SiH3SiH2 adsorbed on Si-terminated tetragonal MoSi2(112) precovered with 4.0 N(CH3)2 per nm², supercell area of 1.24 nm² by r²SCAN+rVV10//rev-vdW-DF2 (remark: the same calculation in rev-vdW-DF2 missed its lab check on clean surfaces) => formation energy (against SiH4(g) and H2(g)) -0.33 eV, change in adsorption energy from the clean surface (positive if weaker) 0.63 eV